DFT results

- wolframite-type MgWO4 (P2/c), neutral W vacancy, W-rich: r2SCAN meta-GGA formation energy 14.23 eV
- Sb₄Se₃ (R3̄m): r2SCAN+rVV10 formation energy -0.18 eV/atom
- Al₂TeO₆ (P3̄1m): HSE06 hybrid DFT calculated least direct gap 3.78 eV, calculated band gap with spin-orbit coupling 3.79 eV, density 5.57 g/cm³, energy above competing phases 93 meV/atom
- Mg₂Sc₇InZrTe₁₄Se₂ (R3m), Cuᵢ: r2SCAN meta-GGA change of the cell's net moment with one Cu atom added 0.00 μB
- HfZrO₄ (I4₁/a): r2SCAN meta-GGA bulk modulus 194 GPa
- Pb₁₅PtZr₄Ti₁₂O₄₈ (Cm): r2SCANh calculated band gap 3.21 eV
- MgBe3S4 (I-42m): a calculation of effective masses (r2SCAN on HSE06's structure, without spin-orbit coupling) density-of-states mass of the electrons 0.44 mₑ, density-of-states mass of the holes 2.01 mₑ, mean hole mass 0.93 mₑ, electrons' least distance to the next band, among the states near their edge 1.70 eV, electron mass in the lightest direction 0.36 mₑ, electron mass in the heaviest direction 0.65 mₑ
- RuSi2 (Cmce), elements: metals: r2SCAN meta-GGA energy of the cheapest swap of two unlike atoms 2.95 eV
- NiPtPb₃ (P3̄m1), spin-restricted: r2SCAN meta-GGA density 12.73 g/cm³, cohesive energy 3.82 eV/atom, states at Fermi level 0.431 per eV per atom
- IrPt₇Si₄ (P4̄3m): r2SCAN meta-GGA shear modulus 76 GPa, Young's modulus 206 GPa
- Zr12Sn2RuTaO32 (I-42m): HSE06 hybrid DFT calculated band gap 2.83 eV
- TiB₄O₂N₄ (P1̄): r2SCAN meta-GGA density 2.61 g/cm³, energy above competing phases 37 meV/atom, cohesive energy 6.81 eV/atom
- KZr4N5 (R-3m): DFT (PBEsol) mean surface energy of the equilibrium shape 0.95 J/m², share of the equilibrium shape on its main form of face 56 %, flatness of the equilibrium shape 2.28, elongation of the equilibrium shape 1, sphericity of the equilibrium shape 0.75, formation energy of a 5 nm particle -1.504 eV per atom
- Rh₂Ge₃Te₃ (Cc): r2SCAN+rVV10 formation energy -0.32 eV/atom
- AgTaO₃ (R3̄), V_O×, O-rich conditions: r2SCAN meta-GGA formation energy 4.59 eV
- Hf3NbC4 (P63/mmc): r2SCAN meta-GGA surface energy of the lowest termination of the easiest face 2.41 J/m², work function of the lowest termination of the easiest face 3.32 eV
- K8Sr8BiV7O32 (P1): r2SCAN meta-GGA bulk modulus 60 GPa
- Pb6S5 (C2/m): r2SCAN+rVV10 formation energy -0.51 eV/atom
- FeCo₂B₃ (Pnma): r2SCAN meta-GGA volume 7.7 Å³/atom
- La₂HfO₅ (Pnma), (210) facet: G0W0@r2SCAN, with the vacuum from r2SCAN ionisation energy by G0W0 at the most stable face 7.25 eV, electron affinity by G0W0 at the most stable face 1.15 eV
- SrY₆ThON₇ (P4/mmm): r2SCAN+rVV10 volume 15.2 Å³/atom
- Ba₃As₂Se₆ (R3c): r2SCAN+rVV10 bulk modulus 30 GPa
- NbPtAl (Cmcm): r2SCAN meta-GGA volume 15.7 Å³/atom
- YGaTe (P-3m1), (0001) surface: r2SCAN+rVV10 work function 5.74 eV